Crystal & Symmetry & Method & Remark & Mixing energy relative to Rb$_{2}$SnBr$_{6}$ and Rb$_{2}$SnCl$_{6}$ in the Fm$\bar{3}$m structure [meV/atom] \\
\hline
SnRb$_{2}$BrCl$_{5}$ & #107 & PW91 & doubtful: it includes the strain energy of another functional's geometry & 2.510 \\